{"formula": "Na₂Nb₄O₇(SeO₃)₄", "sg": "P-1, triclinic", "xc": "r2SCAN+rVV10", "theoretical VBM–CBM gap [eV]": 2.90}